Calculated properties

PBEsol predicts that trigonal CoIr2In3 in P-3m1 has a compression modulus of 177 GPa.

HSE06 gives hexagonal Pd2Pb3 in P6_3/mmc a compression modulus of 76 GPa.